| Crystal | Space group | System | Method | Result |
|---|---|---|---|---|
| Hg-1223 (Cu$_3$Ca$_2$Ba$_2$HgO$_8$) | - | (001) biaxial strain, ε$_∥$ = +1%, ε$_⊥$ = 0 | GGA-PBE | mean nearest-neighbor separation 2.148 Å; minimum first-shell distance around Hg 2.014 Å; longest Hg bond length in the first coordination shell 2.014 Å |
| Si8CGe7 | C2 | +1.5% biaxial strain in the (001) plane, other dimensions held | r²SCAN | mean nearest-neighbor separation 2.263 Å; minimum first-shell distance around Si 1.987 Å; longest Si bond length in the first coordination shell 2.440 Å |
| Au$_4$LaKO$_8$ | I$\bar{4}$ | fixed RbLaAu$_4$O$_8$ cell | GGA-PBEsol | mean nearest-neighbor separation 2.094 Å; K-site bond length averaged over the 8 nearest neighbours 2.757 Å |
| Rh$_2$LaB$_2$C | I4/mmm | fixed LaNi$_2$B$_2$C cell | GGA-PBE | mean nearest-neighbor separation 1.892 Å; Rh-site bond length averaged over the 4 nearest neighbours 2.140 Å |